{"compound": "rutile TiO2", "space_group": "P42/mnm", "system": "Al on Ti's site next to Mg on Ti's site, charge 0, spin 1/2, about C1 symmetry, nucleus: Ti with 6 O at 1.79 to 2.23 Å, 2.23 Å from the atom with the most spin", "method": "r2SCAN on HSE06 geometries", "remark": "a lower, rearranged state exists; in a test radical the isotropic part was over 25% off the all-electron value", "isotropic hyperfine parameter a for ⁴⁷Ti [MHz]": 1.37, "dipolar hyperfine constant T for ⁴⁷Ti (A∥ = a_iso + 2T) [MHz]": -0.07}
{"compound": "Co(CO)3(NO)* dissociation to Co(CO)3* and NO* on the Si-terminated CoSi2(111) surface at a precoverage of 5.4 Co nm⁻²", "system": "1.12 nm² cell", "method": "harmonic transition-state theory on rev-vdW-DF2", "remark": "this method missed its lab check on clean surfaces' barriers; may be too fast, as any rise to the separated fragments isn't counted", "log10 of the reaction probability per incident gas molecule at 300 °C": 0.0}
{"compound": "second activated complex formed as H3PO4 splits the tantalum–oxygen bond of TaO(OH)2-OTaO(OH)2 (a cluster mimicking Ta2O5) in aqueous solution", "system": "3 further explicit waters, etchant at 1 mol/L, a path on which the metal first binds the new group; at this point: H transfer", "method": "ωB97M-V/SMD//B3LYP-D4", "Ta(central)–O(leaving) Wiberg index": 0.63, "intrinsic atomic orbital partial charge on the central tantalum atom [e]": 2.01, "leaving-oxygen IAO charge [e]": -0.84}
{"compound": "F/a-Al2O3 at 7.2 F atoms nm⁻²", "system": "surface O atom (bonded to 2 Al, and to Si of the adsorbate; 1.9 Å below the adsorbate-free surface's top heavy atom) beside reacted SiHCl3 (split into Cl2HSi (on O) and Cl (on Al)), coverage 0.90 per nm²", "method": "r2SCAN+rVV10", "remark": "one small patch, and a learned potential made the glass; the surface is metastable, as it has a lower form; other products may be lower", "smallest bonded O–Al distance [Å]": 1.88, "longest O–Al bond length [Å]": 2.04, "surface–adsorbate O–Si bond length [Å]": 1.67}
{"compound": "Al3Os2", "space_group": "No. 139", "system": "freestanding NW (wire axis ∥ [110], D = 0.99 nm), 25 atoms per repeat, as Al15Os10", "method": "PBEsol + non-self-consistent spin-orbit coupling on rescaled r2SCAN geometries", "remark": "partly reconstructed from the ideal cut; functionals differ widely on its moments", "DOS at EF [states/(eV atom)]": 0.692}
{"compound": "unpassivated (10-10) face of wurtzite ZnO", "system": "ordered monolayer of the carboxylic acid C13H26O2 (R-COOH → RCOO* + H*, R = dodecyl, H* on a surface anion)", "method": "BEEF-vdW on rev-vdW-DF2 geometries", "remark": "this kind of calculation missed its lab check", "most favourable monolayer density in terms of energy per molecule (of 2.98, 3.98 and 4.47) [molecules/nm²]": 2.98}
{"compound": "m-hafnium oxide", "system": "titanium at the hafnium position next to zirconium at the hafnium position, charge 0, atom: Ti with 7 O at 1.89 to 2.31 Å, part of the defect", "method": "DFT (r2SCAN)", "ground-state partial charge on titanium from Bader analysis [e]": 2.32}
{"compound": "amorphous HfAl2O5", "system": "reaction Hf-O + HBr → Hf-Br + H-O of one molecule with one Hf-O bond, at one 2.07 Å bond picked as typical, with the attacked Hf bonded to 7 O, and the leaving O to 1 Al and 2 Hf at angles of 109° and 114° to the bond", "method": "r2SCAN+rVV10", "remark": "a learned potential made the glass; other bonds change too; the molecule splits at another bond first; the attacked bond doesn't fully break", "ZPE correction to the reaction energy (from the gas-phase molecule and pristine glass) [eV]": 0.16}
{"compound": "m-HfO2(010) with TiN(001) top and bottom electrodes and 7.5 additional O atoms per nm²", "system": "Hf atom (bonded to 6 O at 1.99 to 2.17 Å; 2.0 Å from the defect's centre; 3.1 Å into the monoclinic HfO2(010) from the electrode's outer plane) at an O vacancy (4.1 Å into the monoclinic HfO2(010) from the electrode's outer plane) in a stack", "method": "r2SCAN ΔSCF", "remark": "atoms' shifts narrowly missed their lab check; one small model of the interface; includes a wider rearrangement of the stack; atoms move off their sites; the defect has rebonded away from its first site; a lower structure may be missing; the shift's zero is unsure by a few tenths of an eV; the frozen core made Hf's shifts 21% too large in test molecules", "Hf 4f core-level shift relative to the mean binding energy 3 to 5.5 Å from the metal in defect-free monoclinic HfO2(010) [eV]": 0.11}
{"compound": "zirconium carbide", "space_group": "No. 225", "system": "vacancy-mediated migration of cadmium, on Zr's site, paired with a vacancy of Zr", "method": "PBEsol on r2SCAN geometries", "remark": "not checked against measurements", "solute–vacancy binding energy (positive = attractive) [eV]": 3.86}
{"compound": "aluminum nitride", "space_group": "No. 186", "system": "Mg interstitial at the c-screw threading dislocation, Burgers vector [0001], line along [0001], lowest core structure found, one defect per 10.0 Å of line", "method": "HSE06 on r2SCAN geometries", "remark": "not checked against measurements", "equilibrium charge state q at the dislocation core for EF = E_VBM + Eg/2 [e]": 0.00, "most stable charge state in the bulk with the Fermi level at mid-gap [e]": 2, "(+1/0) transition level above the bulk valence band maximum for the defect at the dislocation core [eV]": 2.26, "(0/-1) transition level above the bulk valence band maximum for the defect at the dislocation core [eV]": 3.61, "bulk defect level (+2/0) above Ev [eV]": 4.67, "bulk defect level (0/-1) above Ev [eV]": 5.36}
{"compound": "beryllium oxide", "space_group": "No. 186", "system": "wurtzite structure, in shear on (0001) along [2-1-10], other stresses relaxed", "method": "DFT (r2SCAN)", "d(Be–O) of the most stretched bond at shear strain γ = 38.5% [Å]": 1.811}